Within HSE12s, the Ag2CuMg (110) surface in Fm-3m (11.1 Å slab) is found to have a workfunction of 4.20 eV.

Within DFT-PBEsol, the (11-20) surface of NbCuSe2 in P63mc (3.5 Å film) is found to have a workfunction of 4.68 eV.

Within r²SCAN-L, the BiPt2Sn (11-20) surface in P-6m2 (4.2 Å slab) is found to have a workfunction of 4.04 eV.

the Ag2Au2La (100) surface in I4/mmm (10.0 Å slab) was studied in r²SCAN+SOC, where its workfunction equals 3.54 eV.